First-principles data

transition-state theory on r2SCAN+rVV10 gives the reaction C2H3O2* + H2 → AcOH + H* at a full inhibitor layer of acetic acid (bound by AcOH + NH2* → C2H3O2* + NH3; 4.3 per nm²) on non-crystalline Si₃N₄ with 4.3 surface NH₂ and 4.3 surface NH per square nanometer (in-plane cell area 1.16 nm², pressure of the gas 10 Pa) (remark: this method missed its lab check on layers' densities and losses; its edge-sharing tetrahedra may be unusually reactive; one patch of a glass that a learned potential made; the slab has a lower form) an Arrhenius activation energy of the reaction from the adsorbed state at 250 °C of 1.98 eV, a lg(A/s⁻¹) for the forward reaction of the adsorbed reactant, T = 250 °C of 9.2, a common logarithm of the forward reaction rate coefficient (per second, from the adsorbed state) at 250 °C of -9.8, a common logarithm of the rate coefficient for the reverse process (per second) at 250 °C of -2.1, an EA (Arrhenius) for volatile product desorption at 250 °C of 0.65 eV and a log10 of the prefactor of desorption of the gaseous product in s⁻¹ at 250 °C of 16.8.

r2SCAN gives the B_{Mg}-B_{Mg} complex in cubic magnesia in Fm-3m (charge 0, C2 symmetry, atom: the other of the defect's two B, with 3 O, 1 B and 3 Mg as neighbours) (remark: the structure may be metastable in r2SCAN) a largest wavenumber from the one-atom partial Hessian (rest of the lattice frozen) of 1081 cm-1, a ν̃_E (intermediate-stiffness axis, all other atoms fixed) of 694 cm-1 and an Einstein-oscillator wavenumber ν̃_E for one atom vibrating along its axis of smallest force constant in an otherwise rigid lattice of 586 cm-1.

PBE0-D3(BJ) predicts that the gas-phase reaction GaMe2(GeH3) → GaMe2 + GeH3 (remark: not checked against measurements) has an enthalpy of bond dissociation at 298 K of 275.2 kJ mol⁻¹ and a ΔS_rxn at 298 K and 1 bar of 132 J/(mol K).

r2SCAN ΔSCF on r2SCAN+rVV10 geometries gives a surface Al atom (bonded to 3 O, and to Cl of the adsorbate; 0.4 Å above the adsorbate-free surface's top heavy atom; one of 2 alike) beside the adsorbed product of the step HfCl4 → HfCl3* + Cl* on pristine (0001) facet of α-phase Al₂O₃ (adsorbed at an areal density of 0.73/nm²) (remark: its lab check passed, but had no case like this; the product may have lower forms) an Al 2p3/2 BE shift from the substrate signal of 0.02 eV, an Al 2p3/2 initial-state shift vs. the substrate line of -0.23 eV and a final-state term of ΔEB(Al 2p3/2) relative to the substrate peak of 0.25 eV.

r2SCAN predicts that Ge on In's site with added H near the interface of amorphous Al2O3 on amorphous In3GaZn2O8 (2.3 Å into the amorphous In3GaZn2O8 from interface 1) (remark: one site in one model; not checked against measurements) has an E_bind (> 0 if bound) relative to interstitial H 5.3 Å into amorphous In₃GaZn₂O₈, EF at VBM (a-In₃GaZn₂O₈) of -0.16 eV, a binding energy (positive if bound) relative to interstitial H 5.3 Å into the amorphous In₃GaZn₂O₈, Fermi level at mid-gap of amorphous In₃GaZn₂O₈ of -0.16 eV and a H binding energy relative to interstitial H 5.3 Å into a-In₃GaZn₂O₈, positive if bound, EF at the CBM of a-In₃GaZn₂O₈ of -0.16 eV.

r2SCAN+rVV10//rev-vdW-DF2 predicts that the CH₃NC(CH₃)NCH + O → CH₃NC(CH₃)NC + OH reaction with all species adsorbed on Rh(111) (remark: not checked against measurements; the slab's lower magnetic state isn't used) has a reaction energy relative to isolated adsorbed species, without coadsorbate interactions of 0.02 eV.

LAK on r2SCAN geometries predicts that a metal with a share of the trapped electrons at an O vacancy (charge 0) in amorphous In-Zn mixed oxide with a molar In-to-Zn ratio of 1:1 (remark: such values missed their lab check; a learned potential made the glass; some sites may ionize in a larger cell; some sites aren't minima in HSE06; some sites include a lasting rearrangement of the glass) has a zinc-67 quadrupolar coupling magnitude C_Q averaged across 8 sites where the atom is zinc of 29.4 MHz, a ⁶⁷Zn C_Q magnitude (min of 8 Zn sites) of 4.2 MHz, a largest absolute ⁶⁷Zn NQCC (C_Q) of 8 sites with Zn in that position of 55.8 MHz and a ⁶⁷Zn C_Q magnitude std. dev. (1σ, 8 Zn sites) of 17.3 MHz.

r2SCAN predicts that a Zn atom (bonded to 4 O; 2.53 Å from the defect) at interstitial H (charge -1; as a hydroxyl; nearest metals Ga at 2.4 Å, Ga at 2.5 Å, Zn at 2.5 Å, Zn at 3.2 Å and In at 3.4 Å) in low-density a-InGaZnO₄ (ρ = 4.75 g/cm³) (remark: such values missed their lab check; a learned potential made the glass; metals trap two of the electrons, and in HSE06 such forms are almost never as stable as charge +1; includes a lasting rearrangement of the glass) has a ⁶⁷Zn quadrupole coupling constant (C_Q) of 23.5 MHz and a quadrupolar asymmetry parameter ηQ of 0.10.

ωB97M-V//ωB97X-D3(BJ) gives gaseous NFCl (name: chlorofluoronitrogen) (remark: a ground state's spin is unsure) a change in anion energy upon optimization from the neutral structure to loosely bound fragments of -0.44 eV.

ωB97X-D3(BJ) predicts that gaseous RuH(PF3)4⁺ (singlet, cation of: hydridotetrakis(trifluorophosphine)ruthenium) has a d(Ru–H) of 1.542 Å, a shortest distance from the central ruthenium atom to a ligand phosphorus atom of 2.262 Å, a longest Ru–P distance from the central atom to a ligand of 2.275 Å, a θ_min(H–Ru–P) of 83 degrees, a maximum bond angle θ(H-Ru-P) of 87 degrees and a narrowest P–Ru–P angle of 89 degrees.

r2SCAN + Boltzmann transport with a constant relaxation time gives hexagonal Re₃N in P-6m2 (cell and coordinates from the r²SCAN meta-GGA) (remark: this method missed its lab check on Hall coefficients for a constant mean free path) an ordinary RH (B ∥ a, B → 0, 295 K) of -0.037 ×10⁻¹⁰ m³/C, a low-field ordinary Hall coeff. (295 K, B ∥ c, n-type negative) of -1.82 ×10⁻¹⁰ m³/C and an orientationally averaged weak-field ordinary Hall coefficient at 295 K of -0.632 ×10⁻¹⁰ m³/C.

r2SCAN on r2SCAN+rVV10 geometries predicts that a C atom (bonded to 3 H and N; one of 2 alike) of intact adsorbed SiH3(NMe2) on bare Si(100), with buckled dimers (p(2×2)) (coverage 0.85 per nm²) (remark: at best metastable, as a reacted form is lower) has a Bader effective charge of carbon in the ground state of 0.28 e, a QTAIM charge of C in the presence of the core hole, including the hole's charge of -0.81 e and an extra electrons in the adsorbate's Bader volumes with the core hole relative to the ground state (overestimate of charge transfer) of 0.26.

LDA gives a 4-layer stack of BN in Ab Bc Ab Ba stacking (stacking notation starts at the bottom, capitals mark anions) (remark: not checked against measurements) a lattice constant (fixed at the monolayer value) of 2.489 Å, a ΔV (top vacuum − bottom vacuum) of -0.1 mV and an out-of-plane polarization P_2D (positive upward) of -0.001 pC/m.

r2SCAN gives the 12 non-hydroxyl O atoms (those within 4 Å of the defect) at interstitial H (charge +1; as a hydroxyl; nearest metals Zn at 2.5 Å, Zn at 2.5 Å, Zn at 2.6 Å, Zn at 2.7 Å and Ga at 3.2 Å) in amorphous In-Ga-Zn oxide (In:Ga:Zn = 1:1:4) (remark: not checked against measurements; a learned potential made the glass; without the cell's charged background, about 0.2 eV higher per unit of positive charge) a mean initial-state ΔEB(O 1s) relative to the same atoms with no defect of 0.15 eV.

r2SCAN gives N on P's site next to O on P's site in zinc-blende GaP in F-43m (in its lowest form at each charge) (remark: not checked against measurements) a relaxation volume in charge state -1 with the Fermi level at the valence band maximum of -35.3 Å^3, a relaxation volume for q = -1, EF at the CBM of -32.2 Å^3, a (dE_f/dε_∥)_min over orientations, (001) biaxial strain, tension positive, q = -1, EF = E_VBM of 162 meV/%, a max. slope of formation energy vs. (001) biaxial tensile strain across orientational variants of the defect, q = -1, EF = VBM of 328 meV/%, a rate of change of the formation energy with uniaxial-stress tensile strain along [110], q = -1, Fermi energy at the valence band edge, lowest value over orientations of 20 meV/% and a formation energy change per unit tensile strain under [110] uniaxial stress, highest value over orientations, q = -1, EF at the valence band maximum of 159 meV/%.

r2SCAN gives Ga-doped wurtzite Al₀.₇₅Sc₀.₂₅N with Ga on 16.7% of cation sites ((0001)-oriented film at -2% biaxial strain, single Al₂₈Sc₁₂Ga₈N₄₈ special quasirandom structure, monodomain) (remark: the same calculation in r2SCAN+rVV10 missed its lab check) a d33,f (clamped film, out-of-plane) of 4.48 pm/V.

harmonic transition-state theory on optB88-vdW//rev-vdW-DF2 predicts that CH₃CC_ads → CH₂CC_ads + H_ads on silicon-terminated NbSi₂(10-12) (remark: the same calculation in rev-vdW-DF2 missed its lab check on barriers) has a log10 of the forward rate constant in s⁻¹ at 200 °C of 1.1, a log10 of the forward rate constant in s⁻¹ at 300 °C of 3.1, a log10 of the forward rate constant in s⁻¹ at 400 °C of 4.6 and a log10 of the site-normalized backward rate constant in s⁻¹ at unit coverages, 300 °C of 5.4.

PBEsol + a Boltzmann size-effect model predicts that α-titanium ((10-11) single crystal, in-plane transport perpendicular to [-12-10], fully diffuse surface scattering (p = 0)) (remark: not checked against measurements; the lattice has imaginary phonons at 295 K in one or more functionals) has a square-wire resistivity at 295 K and 5 nm linewidth of 69.2 μΩ cm, a square-wire resistivity at 295 K and 10 nm linewidth of 58.1 μΩ cm and a square-wire resistivity at 295 K and 20 nm linewidth of 52.7 μΩ cm.

RPBE gives interstitial C in Zr4Al3 in P6/mmm (remark: not checked against measurements) a relative formation energy of C (most stable site = 0) under extreme Zr-rich conditions, at which a native defect forms at no energy cost of 0.00 eV, a relative formation energy of C (most stable site = 0) under extreme Al-rich conditions, at which a native defect forms at no energy cost of 0.00 eV and a formation energy relative to the most stable C site, at the midpoint of the chemical potential range of 0.00 eV.

r2SCAN+rVV10 predicts that 3-hexyne adsorbed on a-TiO₂ (4.1 OH/nm²) (surface cell area 1.46 nm²) (remark: not checked against measurements; one patch of a glass that a learned potential made) has a molecular adsorption energy (negative if bound) of -0.94 eV.

HSE06//r2SCAN+rVV10 gives the removal of one surface atom as MoO3(g) on MoS₂ nanosheet one layer thick, carrying 2.9 O adatoms per square nanometre (1.40 nm² supercell) (remark: not checked against measurements; an upper bound; this coverage is unstable against its neighbours, or a lower structure was missed) a minimum removal energy over the sites sampled, any ligands coming from the surface of 5.37 eV.

B3LYP-D4/C-PCM predicts that the first intermediate in the aqueous cleavage of the Si-N bond of Si(SiH3)(NH2)2-NHSiH3 (a cluster model of silicon-rich nitride) by HF2⁻ (3 further explicit waters, etchant at 1 mol/L, associative path; at this point: adduct) has a distance between the central Si and the leaving N of 1.738 Å, a length of the new Si-F bond of 1.750 Å and a new bond–leaving group bond angle of 90 degrees.

scalar-relativistic CCSD(T) predicts that an isolated pair of neutral Na and Pb atoms (lowest electronic state found, head-on collision, by centre-of-mass energy) (remark: not checked against measurements) has a minimum internuclear distance at a collision energy of 300 eV of 0.792 Å, a minimum internuclear distance at a collision energy of 1000 eV of 0.554 Å and a minimum internuclear distance at a collision energy of 3000 eV of 0.381 Å.

RPBE on rescaled r2SCAN geometries gives an unsupported (110) film with a thickness of 1.05 nm, made of cubic rhodium aluminide in Pm-3m (thickness: 5 atomic layers, adsorbate: F (ordered, top side only), coverage: 8 atoms/nm²) (remark: this method missed its lab check on elements' work functions) an electron work function W, mean of the top and bottom sides of 4.87 eV.